We ran r2SCAN+rVV10 on Pm-3m ZrRh3(100) on I-42m Cu2ZnSiTe4(001) (remark: this method failed a lab check: work of separation) and found that its work of separation W_sep is 2.06 J/m². When R-3m PtCoO2(0001) on Pm-3m YPd3(111) is calculated with r2SCAN+rVV10, the work of separation W_sep is 4.89 J/m², the minimum distance across the interface d_min is 2.77 Å and the Φ(film) − Φ(substrate) is 0.88 eV. We ran r2SCAN+rVV10 on Fm-3m VN(100) on Fm-3m AcH2(110) and found that its work of separation W_sep is 1.34 J/m², its minimum distance across the interface d_min is 2.57 Å and its Φ(film) − Φ(substrate) is 1.93 eV. When F-43m AlAs(110) on Pmc21 AlInN2(100) [wurtzite (11-20)] is calculated with r2SCAN+rVV10, the work of separation W_sep is 1.59 J/m², the minimum distance across the interface d_min is 1.85 Å and the interface dipole Δ is 0.76 eV.